DFT results

TASK gives H_i near the SiO₂/Si(001) interface in model 2 (0.1 Å into the Si from interface 2, bonded to 2 Si at charge +1, bonded to 1 Si at charge -1) (remark: one site in one model; includes a wider rearrangement of the stack; the same calculation in HSE06 missed its lab check) a thermodynamic charge-state transition energy (+1/0) from the top of the silicon valence band of 0.59 eV.

HISS predicts that a Si dangling bond (backed by three Si) near the interface of HfO2/SiO2 on Si(001) (0.6 Å into the Si from interface 1, the upper (001) face of Si against SiO2) (remark: one site in one model; the same calculation in HSE06 failed its lab check) has a thermodynamic charge-state transition energy (+1/0) from the top of the silicon valence band of 0.06 eV and a thermodynamic charge-state transition energy (0/-1) from the top of the silicon valence band of 1.16 eV.